First-principles data

| Compound | Method | Remark | Result |
|---|---|---|---|
| Sc2S3(001) [Fddd]/C(110) [Fd-3m] junction | r2SCAN+rVV10 | - | shortest distance across the interface 1.97 angstrom |
| film of Bi12GeO20(110) [I23] on Dy2O3(110) [Ia-3] | r2SCAN+rVV10 with HSE06 band edges | 4f levels left out | valence-band edge of the film above that of the substrate 0.44 eV |
| P63/mmc La(0001) on P63/mmc BaAgP(10-10) | r2SCAN+rVV10 with HSE06 band edges | this method failed a lab check: a barrier's change between two metals on one substrate | E_c − E_F at the interface 0.48 eV; E_F − E_v at the interface 0.26 eV |
| YB2(11-20) [P6/mmm]/BaTiO3(11-20) [R3m] junction | r2SCAN+rVV10 | this method failed a lab check: work of separation | ideal work of separation 2.88 J m-2 |
| film of TiO2(112) [I4_1/amd] on AlAs(110) [F-43m] | r2SCAN+rVV10 with HSE06 band edges | - | valence-band edge of the film above that of the substrate -3.13 eV; conduction-band edge of the film above that of the substrate -1.52 eV |
| CoSn(20-21) [P6/mmm]/MgTe2(100) [Pa-3] junction | r2SCAN+rVV10 | this method failed a lab check: work of separation | ideal work of separation 1.03 J m-2 |
| ScIr/3C-SiC(001) interface | r²SCAN | - | areal energy density of the interface 1.25 J m-2 |
| Gd3Si5/Si(001) interface, with Te segregation | r2SCAN with HSE06 band edges | this method failed its lab check; 4f levels left out | E_c − E_F at the interface 0.78 eV; E_F − E_v at the interface 0.34 eV |